According to HISS, the (100) surface plane of Ni2MoSi2 (space group P4/mbm) (10.1 Å thick layer) has a computed band gap of 0.00 eV.